DFT results

Task: estimate the r²SCAN result for K3Cu(CN)4 [R3c].
Answer: quadrupole coupling size (Cu) 2.55 MHz and highest NQR line (Cu) 1.28 MHz

Q: What does r²SCAN give for ScNi4Ga8 [I4/mmm]?
A: The quadrupole coupling size (Ni) is 10.7 MHz and the highest NQR line (Ni) is 5.38 MHz.

Task: estimate the r²SCAN result for RbV2AsO8 [P-3].
Answer: quadrupole coupling size (V) 2.18 MHz, highest NQR line (V) 0.468 MHz, field gradient Vzz (As) 0.059 ×10²¹ V/m², field gradient's asymmetry (As) 0.00, quadrupole coupling size (As) 0.444 MHz and highest NQR line (As) 0.222 MHz

Task: estimate the r²SCAN result for Tl3Mn2ScSe6 [C2/m].
Answer: quadrupole coupling size (Sc) 3.81 MHz and highest NQR line (Sc) 0.769 MHz

Task: estimate the r²SCAN result for Pd6GaSb2 [P-62m].
Answer: quadrupole coupling size (Sb) 186 MHz and highest NQR line (Sb) 55.7 MHz

Task: estimate the r²SCAN result for Sr2BiF8 [Immm].
Answer: quadrupole coupling size (Bi) 278 MHz and highest NQR line (Bi) 44.7 MHz

Task: estimate the r²SCAN+rVV10 result for Cs3Sr2Br5Cl2 [I4/mmm].
Answer: quadrupole coupling size (Cl) 0.385 MHz and highest NQR line (Cl) 0.192 MHz

Task: estimate the r²SCAN result for SmNi2As2 [I4/mmm].
Answer: quadrupole coupling size (As) 116 MHz and highest NQR line (As) 57.8 MHz

Task: estimate the r²SCAN result for Na2(O2)Cl [C2/m].
Answer: quadrupole coupling size (Cl) 1.37 MHz, highest NQR line (Cl) 0.703 MHz, field gradient Vzz (O) -25.2 ×10²¹ V/m², field gradient's asymmetry (O) 0.85, quadrupole coupling size (O) 15.6 MHz and highest NQR line (O) 4.22 MHz

Task: estimate the r²SCAN+rVV10 result for BaSr2CdBr8 [P2/m].
Answer: quadrupole coupling size (Sr) 14.1 MHz, highest NQR line (Sr) 2.33 MHz, field gradient Vzz (Cd) 2.47 ×10²¹ V/m² and field gradient's asymmetry (Cd) 0.01

Q: What does r²SCAN give for Pt8In2As [P4/mmm]?
A: The quadrupole coupling size (As) is 17.9 MHz and the highest NQR line (As) is 8.95 MHz.

Task: estimate the r²SCAN result for Ca3TaNb2N6 [C2/m].
Answer: quadrupole coupling size (Nb) 17.3 MHz and highest NQR line (Nb) 2.89 MHz

Task: estimate the r²SCAN+U result for K2Cu(CO3)2 [Fdd2].
Answer: quadrupole coupling size (Cu) 49.6 MHz, highest NQR line (Cu) 25.2 MHz, field gradient Vzz (C) 2.98 ×10²¹ V/m² and field gradient's asymmetry (C) 0.34

Task: estimate the r²SCAN result for NbIrZn [Cmcm].
Answer: quadrupole coupling size (Zn) 25.5 MHz and highest NQR line (Zn) 7.66 MHz

Q: What does r²SCAN give for MgNi2Sn [P6_3/mmc]?
A: The quadrupole coupling size (Ni) is 3.45 MHz, the highest NQR line (Ni) is 1.72 MHz, the field gradient Vzz (Sn) is -12.6 ×10²¹ V/m² and the field gradient's asymmetry (Sn) is 0.00.

Q: What does r²SCAN+U give for SrNi2V2O8 [I4_1cd]?
A: The quadrupole coupling size (Ni) is 8.12 MHz, the highest NQR line (Ni) is 4.10 MHz, the field gradient Vzz (V) is -1.63 ×10²¹ V/m², the field gradient's asymmetry (V) is 0.48, the quadrupole coupling size (V) is 2.05 MHz and the highest NQR line (V) is 0.429 MHz.